formula  system  theory  remark  result
non-crystalline InGaZnO4  O atom (bonded to 1 Ga and 2 Zn; 3.46 Å from the defect) at an O vacancy holding one H (charge +1; as H on metal; the missing O was bonded to 1 In, 1 Ga and 1 Zn; nearest metals Zn at 1.9 Å, Ga at 2.0 Å, In at 2.2 Å, Ga at 2.6 Å and Ga at 2.9 Å)  r2SCAN meta-GGA  not checked against measurements; a learned potential made the glass; without the cell's charged background, about 0.2 eV higher per unit of positive charge; with the core hole its sign may differ  initial-state contribution to the O 1s binding energy shift from the average over O atoms in the defect-free film -0.14 eV; initial-state ΔBE(O 1s) vs. the same atom without the defect 0.06 eV
amorphous In-Ga-Zn oxide (In:Ga:Zn = 1:1:4)  O atom (bonded to 4 Zn; 3.18 Å from the defect) at an O vacancy holding one H (charge +1; as H on metal; the missing O was bonded to 4 Zn; nearest metals Zn at 2.0 Å, Zn at 2.0 Å, Zn at 2.0 Å, Zn at 3.0 Å and Zn at 3.4 Å)  r2SCAN meta-GGA  not checked against measurements; a learned potential made the glass; without the cell's charged background, about 0.2 eV higher per unit of positive charge; with the core hole its sign may differ  initial-state contribution to the O 1s binding energy shift from the average over O atoms in the defect-free film 0.14 eV; initial-state ΔBE(O 1s) vs. the same atom without the defect 0.17 eV
amorphous indium gallium zinc oxide with an atomic ratio of In:Ga:Zn = 2:1:3  O atom (bonded to 3 In; to 4 In without the defect; 2.49 Å from the defect) at interstitial H (charge -1; as a hydroxyl; nearest metals Zn at 2.4 Å, Zn at 2.6 Å, In at 2.7 Å, In at 2.7 Å and Zn at 2.8 Å)  r2SCAN meta-GGA  not checked against measurements; a learned potential made the glass; it may ionize in a larger cell; metals trap two of the electrons, and in HSE06 such forms are almost never as stable as charge +1; includes a lasting rearrangement of the glass; without the cell's charged background, about 0.2 eV higher per unit of positive charge; with the core hole its sign may differ  initial-state contribution to the O 1s binding energy shift from the average over O atoms in the defect-free film -0.47 eV; initial-state ΔBE(O 1s) vs. the same atom without the defect -0.54 eV
a-InZnO (In:Zn = 1:3)  O atom (bonded to 1 In and 3 Zn; 2.55 Å from the defect) at an O vacancy holding one H (charge -1; as H on metal; the missing O was bonded to 1 In and 3 Zn; nearest metals Zn at 1.5 Å, Zn at 2.0 Å, Zn at 2.1 Å, In at 2.1 Å and In at 3.5 Å)  r2SCAN meta-GGA  not checked against measurements; a learned potential made the glass; it may ionize in a larger cell; metals trap two of the electrons, and in HSE06 such forms are almost never as stable as charge +1; without the cell's charged background, about 0.2 eV higher per unit of positive charge; with the core hole its sign may differ  initial-state contribution to the O 1s binding energy shift from the average over O atoms in the defect-free film -0.21 eV; initial-state ΔBE(O 1s) vs. the same atom without the defect -0.33 eV
amorphous indium gallium zinc oxide with an atomic ratio of In:Ga:Zn = 3:2:1  O atom (neighbours In at 2.13 Å (which has 5 O), Zn at 2.15 Å (4 O), In at 2.17 Å (5 O), In at 2.18 Å (5 O); 2.94 Å from the defect) at an O vacancy holding one H (charge -1; as H on metal; the missing O was bonded to 3 In and 1 Ga; nearest metals Ga at 2.0 Å, In at 2.3 Å, In at 2.3 Å, In at 2.8 Å and Zn at 3.5 Å)  r2SCAN meta-GGA  not checked against measurements; a learned potential made the glass; it may ionize in a larger cell; metals trap two of the electrons, and in HSE06 such forms are almost never as stable as charge +1; includes a lasting rearrangement of the glass; without the cell's charged background, about 0.2 eV higher per unit of positive charge; with the core hole its sign may differ  initial-state contribution to the O 1s binding energy shift from the average over O atoms in the defect-free film 0.37 eV; initial-state ΔBE(O 1s) vs. the same atom without the defect 0.51 eV
amorphous indium gallium zinc oxide with an atomic ratio of In:Ga:Zn = 1:1:2  O atom (bonded to 2 Ga and 1 Zn; 2.66 Å from the defect) at an O vacancy (charge 0; the missing O was bonded to 1 Ga and 3 Zn; nearest metals Ga at 1.4 Å, Zn at 1.7 Å, Zn at 2.0 Å, Zn at 2.2 Å and In at 2.9 Å)  r2SCAN meta-GGA  not checked against measurements; a learned potential made the glass; with the core hole its sign may differ  initial-state contribution to the O 1s binding energy shift from the average over O atoms in the defect-free film 0.03 eV; initial-state ΔBE(O 1s) vs. the same atom without the defect -0.15 eV
non-crystalline Ga2O3  O atom (bonded to 3 Ga; 3.30 Å from the defect) at an O vacancy (charge +2; the missing O was bonded to 3 Ga; nearest metals Ga at 2.2 Å, Ga at 2.3 Å, Ga at 2.7 Å, Ga at 3.3 Å and Ga at 3.8 Å)  r2SCAN meta-GGA  not checked against measurements; a learned potential made the glass; without the cell's charged background, about 0.2 eV higher per unit of positive charge; with the core hole its sign may differ  initial-state contribution to the O 1s binding energy shift from the average over O atoms in the defect-free film 0.38 eV; initial-state ΔBE(O 1s) vs. the same atom without the defect 0.15 eV
amorphous In-Ga-Zn oxide (In:Ga:Zn = 5:1:3)  O atom (bonded to 1 Ga and 2 Zn; 2.74 Å from the defect) at interstitial H (charge -1; as H on metal; nearest metals Zn at 1.6 Å, Zn at 1.7 Å, Zn at 2.9 Å, In at 2.9 Å and Ga at 3.0 Å)  r2SCAN meta-GGA  not checked against measurements; a learned potential made the glass; usually not the lowest form at this charge; without the cell's charged background, about 0.2 eV higher per unit of positive charge; with the core hole its sign may differ  initial-state contribution to the O 1s binding energy shift from the average over O atoms in the defect-free film -0.73 eV; initial-state ΔBE(O 1s) vs. the same atom without the defect -0.11 eV
a-InZnO (In:Zn = 1:1)  O atom (bonded to 2 In and 1 Zn; 3.28 Å from the defect) at interstitial H (charge -1; as a hydroxyl; nearest metals Zn at 2.4 Å, Zn at 2.6 Å, Zn at 2.7 Å, Zn at 2.7 Å and Zn at 2.9 Å)  r2SCAN meta-GGA  not checked against measurements; a learned potential made the glass; it may ionize in a larger cell; metals trap two of the electrons, and in HSE06 such forms are almost never as stable as charge +1; includes a lasting rearrangement of the glass; without the cell's charged background, about 0.2 eV higher per unit of positive charge; with the core hole its sign may differ  initial-state contribution to the O 1s binding energy shift from the average over O atoms in the defect-free film -0.35 eV; initial-state ΔBE(O 1s) vs. the same atom without the defect 0.05 eV
a-InGaO (In:Ga = 1:1)  O atom (bonded to 2 In and 1 Ga; to 3 In and 1 Ga without the defect; 3.92 Å from the defect) at an O vacancy (charge +2; the missing O was bonded to 4 In; nearest metals In at 2.1 Å, In at 2.2 Å, In at 2.5 Å, In at 2.7 Å and Ga at 3.7 Å)  r2SCAN meta-GGA  not checked against measurements; a learned potential made the glass; without the cell's charged background, about 0.2 eV higher per unit of positive charge; with the core hole its sign may differ  initial-state contribution to the O 1s binding energy shift from the average over O atoms in the defect-free film 0.21 eV; initial-state ΔBE(O 1s) vs. the same atom without the defect -0.30 eV
amorphous indium gallium zinc oxide with an atomic ratio of In:Ga:Zn = 2:1:2  O atom (of a hydroxyl; neighbours Zn at 1.90 Å (which has 4 O), In at 2.10 Å (6 O); H at 1.011 Å; 1.01 Å from the defect) at interstitial H (charge -1; as a hydroxyl; nearest metals Zn at 2.3 Å, Zn at 2.4 Å, In at 2.5 Å, In at 2.7 Å and In at 3.3 Å)  r2SCAN meta-GGA  not checked against measurements; a learned potential made the glass; metals trap two of the electrons, and in HSE06 such forms are almost never as stable as charge +1; includes a lasting rearrangement of the glass; without the cell's charged background, about 0.2 eV higher per unit of positive charge; with the core hole its sign may differ  initial-state contribution to the O 1s binding energy shift from the average over O atoms in the defect-free film -0.15 eV; initial-state ΔBE(O 1s) vs. the same atom without the defect 0.24 eV
amorphous In-Ga-Zn oxide (In:Ga:Zn = 4:2:3)  O atom (bonded to 2 In and 1 Ga; 2.67 Å from the defect) at interstitial H (charge -1; as H on metal; nearest metals Ga at 1.6 Å, Zn at 2.0 Å, In at 2.7 Å, Zn at 3.0 Å and Zn at 3.3 Å)  r2SCAN meta-GGA  not checked against measurements; a learned potential made the glass; usually not the lowest form at this charge; without the cell's charged background, about 0.2 eV higher per unit of positive charge; with the core hole its sign may differ  initial-state contribution to the O 1s binding energy shift from the average over O atoms in the defect-free film -0.49 eV; initial-state ΔBE(O 1s) vs. the same atom without the defect -0.14 eV
amorphous indium gallium zinc oxide with an atomic ratio of In:Ga:Zn = 2:1:1  O atom (neighbours In at 2.15 Å (which has 6 O), In at 2.19 Å (6 O), In at 2.25 Å (6 O), In at 2.27 Å (6 O)), defect-free, quenched sample 3  r2SCAN meta-GGA  not checked against measurements; a learned potential made the glass  initial-state contribution to the O 1s binding energy shift from the average over O atoms in the defect-free film -0.19 eV
amorphous indium gallium zinc oxide with an atomic ratio of In:Ga:Zn = 3:1:1  O atom (bonded to 2 In and 1 Ga; 2.79 Å from the defect) at an O vacancy holding one H (charge +1; as H on metal; the missing O was bonded to 3 In and 1 Ga; nearest metals Ga at 2.0 Å, In at 2.3 Å, In at 2.4 Å, In at 2.5 Å and In at 2.9 Å)  r2SCAN meta-GGA  not checked against measurements; a learned potential made the glass; without the cell's charged background, about 0.2 eV higher per unit of positive charge; with the core hole its sign may differ  initial-state contribution to the O 1s binding energy shift from the average over O atoms in the defect-free film 0.12 eV; initial-state ΔBE(O 1s) vs. the same atom without the defect 0.33 eV
amorphous In-Ga-Zn oxide (In:Ga:Zn = 3:1:2)  O atom (bonded to 3 In and 1 Ga; 3.29 Å from the defect) at an O vacancy holding two H (charge 0; as two H on metals; the missing O was bonded to 2 In, 1 Ga and 1 Zn; nearest metals In at 2.1 Å, In at 2.1 Å, Ga at 2.3 Å, Zn at 2.8 Å and Ga at 3.3 Å)  r2SCAN meta-GGA  not checked against measurements; a learned potential made the glass; includes a lasting rearrangement of the glass; with the core hole its sign may differ  initial-state contribution to the O 1s binding energy shift from the average over O atoms in the defect-free film 0.34 eV; initial-state ΔBE(O 1s) vs. the same atom without the defect -0.12 eV
a-GaZnO (Ga:Zn = 1:1)  O atom (bonded to 1 Ga and 2 Zn; 2.57 Å from the defect) at an O vacancy (charge 0; the missing O was bonded to 2 Ga and 2 Zn; nearest metals Ga at 1.4 Å, Ga at 1.6 Å, Zn at 2.3 Å, Zn at 2.8 Å and Zn at 2.9 Å)  r2SCAN meta-GGA  not checked against measurements; a learned potential made the glass; with the core hole its sign may differ  initial-state contribution to the O 1s binding energy shift from the average over O atoms in the defect-free film 0.03 eV; initial-state ΔBE(O 1s) vs. the same atom without the defect 0.16 eV